Relaxed structures from a DFT study of an O vacancy holding one H in amorphous In-Al-Zn oxide (In:Al:Zn = 3:1:2)

They can include metastable forms and reference structures, such as a clean host or a free molecule. Learned potentials proposed many of the starting structures, and made any amorphous part.

A periodic cell (Al11HIn33O87Zn22, charge +1), relaxed in r2SCAN:
154
Lattice="12.5722 0 0 0 12.5722 0 0 0 12.5722" pbc="T T T"
In 10.369 0.578 0.059
O 5.924 6.156 0.135
In 7.756 8.567 0.148
In 6.194 4.025 0.289
In 4.847 10.74 0.274
Zn 0.673 2.427 0.484
O 8.324 12.447 0.475
Al 4.329 6.632 0.611
O 4.781 0.254 0.762
O 8.355 4.107 0.755
O 11.229 5.814 0.978
O 2.432 2.028 1.111
O 11.514 2.038 1.076
O 3.156 5.347 1.066
Zn 9.124 6.003 1.102
O 1.091 11.931 1.073
Zn 12.029 7.569 1.228
O 6.384 9.736 1.216
O 1.401 7.832 1.343
In 6.764 1.035 1.393
O 11.225 9.255 1.508
Zn 3.608 3.473 1.749
Zn 9.06 11.02 1.657
In 2.853 0.059 1.87
O 4.228 7.821 1.898
O 10.772 12.046 1.886
O 5.648 2.777 1.985
Zn 1.77 6.166 2.069
O 8.219 7.801 2.126
Zn 2.791 9.204 2.099
H 5.409 5.295 2.157
In 12.462 10.764 2.283
O 3.888 10.829 2.393
O 8.675 1.39 2.754
In 8.71 3.45 2.774
In 6.091 8.315 2.779
In 11.08 1.229 3.027
O 1.005 4.787 3.005
O 9.406 5.459 3.041
In 11.524 5.162 3.088
In 9.941 8.653 3.109
O 11.694 7.243 3.363
O 1.447 9.701 3.446
O 6.162 0.371 3.494
O 8.625 10.607 3.475
O 10.747 3.216 3.625
O 3.638 3.601 3.718
O 3.036 0.611 3.891
In 5.357 4.904 3.863
Zn 4.759 1.861 3.958
O 0.137 12.348 3.957
In 4.947 11.339 4.061
O 7.336 4.072 4.239
O 11.297 9.995 4.246
O 6.201 6.83 4.267
In 8.133 0.081 4.408
O 5.995 9.609 4.406
In 0.244 8.508 4.522
In 8.119 6.118 4.568
Al 1.447 0.729 4.715
O 0.636 2.297 4.784
In 1.83 4.023 4.794
O 10.325 0.287 4.939
O 9.178 7.868 4.953
Al 11.515 11.544 5.054
In 7.929 9.524 5.259
Zn 11.592 3.24 5.458
O 12.537 5.019 5.563
O 5.039 2.209 5.844
O 4.649 5.2 5.851
Zn 8 3.465 6.024
O 7.789 1.526 6.077
O 7.983 11.383 6.144
O 5.011 11.581 6.133
O 1.644 0.216 6.366
O 12.215 7.878 6.42
Zn 9.732 1.273 6.566
O 10.039 3.197 6.551
O 7.651 5.397 6.62
O 11.997 10.895 6.62
O 2.653 3.536 6.678
Al 4.431 3.648 6.66
O 7.032 8.201 6.739
In 5.473 6.824 6.817
Al 12.091 6.117 6.858
Zn 3.227 11.717 6.872
O 4.221 8.495 7.001
Zn 5.652 9.834 6.964
In 5.927 0.785 7.128
Al 11.367 9.287 7.209
Zn 2.21 1.766 7.323
O 10.432 5.975 7.425
O 9.646 9.255 7.377
In 8.776 7.282 7.466
O 2.186 10.268 7.572
Al 0.644 10.961 7.986
O 3.909 0.497 8.079
O 5.463 3.677 8.094
O 10.05 0.316 8.172
In 8.585 11.105 8.152
Al 3.233 9.086 8.341
O 0.297 5.725 8.418
In 10.424 4.133 8.504
Zn 7.198 4.623 8.518
O 6.711 10.282 8.502
O 12.349 9.503 8.642
O 7.104 0.461 8.847
O 11.993 2.776 8.84
O 8.572 3.312 9.044
O 5.088 6.521 9.054
Zn 8.714 1.386 9.183
O 2.275 2.295 9.19
O 8.118 6.349 9.203
O 2.347 7.79 9.198
O 0.711 12.23 9.16
In 1.077 3.956 9.406
In 11.588 0.798 9.58
Al 3.225 0.888 9.649
In 0.188 7.586 9.574
O 4.189 9.814 9.574
Al 3.517 6.632 9.842
O 2.945 4.952 9.933
In 4.705 3.671 10.008
Al 5.851 9.975 9.972
O 9.326 11.002 10.052
O 10.805 7.979 10.2
O 4.685 1.617 10.35
Zn 9.642 6.555 10.5
Zn 6.343 0.728 10.662
O 6.641 4.447 10.673
O 10.384 4.732 10.663
In 6.583 6.612 10.674
O 9.874 1.635 10.853
O 6.535 8.672 10.967
In 10.846 9.916 11.027
O 2.698 0.199 11.168
O 6.125 11.336 11.159
In 8.693 3.417 11.263
O 0.749 6.562 11.339
O 0.384 9.558 11.327
O 11.662 12.066 11.358
Zn 8.082 11.282 11.471
O 0.785 3.772 11.619
O 3.656 7.082 11.575
In 1.209 11.459 11.557
Zn 2.454 4.759 11.912
Zn 11.939 5.17 11.851
In 1.944 8.284 11.917
O 7.036 2.067 11.996
O 8.486 6.763 12.012
O 4.193 3.575 12.101
Zn 3.836 1.584 12.194
O 9.236 9.991 12.502
O 2.925 10.011 12.562

A periodic cell (Al11HIn33O87Zn22, charge +1), relaxed in HSE06:
154
Lattice="12.5722 0 0 0 12.5722 0 0 0 12.5722" pbc="T T T"
In 10.38 0.597 0.07
O 5.907 6.135 0.137
In 7.786 8.592 0.121
In 6.186 4.011 0.288
In 4.852 10.735 0.265
Zn 0.68 2.435 0.482
O 8.339 12.466 0.483
Al 4.319 6.613 0.624
O 4.777 0.24 0.741
O 8.343 4.096 0.746
O 11.213 5.836 0.965
O 2.439 2.026 1.114
O 11.526 2.031 1.09
O 3.134 5.339 1.069
Zn 9.094 6.013 1.092
O 1.117 11.909 1.089
Zn 12.02 7.593 1.228
O 6.372 9.708 1.18
O 1.388 7.846 1.342
In 6.758 1.026 1.382
O 11.226 9.279 1.544
Zn 9.094 11.034 1.655
Zn 3.619 3.477 1.76
In 2.869 0.059 1.868
O 4.216 7.801 1.908
O 10.793 12.063 1.891
O 5.653 2.749 1.975
H 5.337 5.232 2.133
Zn 1.789 6.192 2.085
O 8.257 7.826 2.079
Zn 2.797 9.211 2.108
In 12.471 10.774 2.303
O 3.895 10.838 2.404
In 6.102 8.303 2.727
O 8.687 1.391 2.775
In 8.699 3.444 2.759
In 11.065 1.234 3.037
O 0.984 4.851 3.048
In 11.501 5.165 3.031
O 9.389 5.443 3.029
In 9.936 8.658 3.118
O 11.663 7.235 3.364
O 6.179 0.347 3.49
O 1.431 9.678 3.453
O 8.622 10.595 3.464
O 10.749 3.229 3.607
O 3.648 3.627 3.736
O 3.038 0.635 3.869
In 5.369 4.919 3.86
Zn 4.766 1.865 3.969
O 0.141 12.341 3.964
O 6.258 6.809 4.149
In 4.972 11.324 4.055
O 7.33 4.052 4.222
O 11.297 9.984 4.27
In 8.145 0.05 4.406
O 5.989 9.585 4.362
In 0.223 8.487 4.506
In 8.126 6.091 4.566
Al 1.451 0.741 4.692
O 0.641 2.305 4.755
In 1.824 4.024 4.787
O 10.337 0.269 4.937
O 9.153 7.86 4.944
Al 11.53 11.533 5.064
In 7.888 9.489 5.23
Zn 11.594 3.269 5.44
O -0.001 4.997 5.626
O 5.076 2.236 5.855
O 4.716 5.246 5.863
Zn 8.031 3.425 5.989
O 7.793 1.48 6.061
O 8.015 11.323 6.134
O 5.008 11.58 6.126
O 1.666 0.245 6.336
O 12.232 7.855 6.405
Zn 9.737 1.243 6.56
O 10.055 3.163 6.554
O 2.694 3.563 6.639
Al 4.462 3.685 6.647
O 7.756 5.356 6.595
O 11.992 10.874 6.634
O 7.006 8.155 6.723
Al 12.119 6.104 6.894
In 5.412 6.852 6.925
Zn 3.21 11.729 6.873
O 4.199 8.527 7.03
Zn 5.649 9.85 6.995
In 5.918 0.784 7.121
Al 11.375 9.249 7.194
Zn 2.249 1.795 7.283
In 8.773 7.241 7.429
O 9.663 9.194 7.399
O 10.468 5.972 7.484
O 2.182 10.29 7.616
Al 0.618 10.931 8.014
O 3.9 0.52 8.069
O 5.453 3.739 8.104
In 8.626 11.045 8.133
O 10.027 0.303 8.181
O 0.34 5.739 8.448
Al 3.228 9.114 8.383
In 10.406 4.111 8.502
Zn 7.213 4.625 8.511
O 6.747 10.269 8.507
O 12.344 9.455 8.635
O 7.055 0.49 8.842
O 11.967 2.783 8.886
O 8.566 3.3 9.047
O 5.065 6.548 9.088
Zn 8.689 1.366 9.182
O 2.234 2.301 9.155
O 8.086 6.366 9.181
O 2.351 7.822 9.243
O 0.65 12.217 9.154
In 1.061 3.952 9.425
In 11.56 0.797 9.58
Al 3.196 0.916 9.631
In 0.188 7.575 9.598
O 4.223 9.846 9.573
O 2.945 4.953 9.938
Al 3.495 6.639 9.875
In 4.711 3.694 10.017
Al 5.881 9.98 9.977
O 9.341 10.983 10.037
O 4.645 1.646 10.339
O 10.838 7.967 10.294
Zn 9.617 6.564 10.472
Zn 6.292 0.733 10.651
O 6.64 4.453 10.676
O 10.356 4.736 10.657
In 6.584 6.611 10.695
O 9.849 1.627 10.865
O 6.549 8.669 10.96
In 10.856 9.924 11.03
O 2.656 0.226 11.141
O 6.147 11.337 11.164
In 8.679 3.41 11.257
O 0.394 9.588 11.332
O 0.764 6.572 11.354
O 11.657 12.088 11.371
Zn 8.109 11.309 11.466
O 0.774 3.785 11.622
O 3.638 7.082 11.6
In 1.195 11.481 11.574
Zn 11.92 5.186 11.837
Zn 2.444 4.779 11.908
In 1.941 8.301 11.933
O 7.019 2.064 11.989
O 8.46 6.772 11.991
O 4.196 3.585 12.101
Zn 3.817 1.591 12.187
O 9.255 10.011 12.495
O 2.945 10.01 12.562
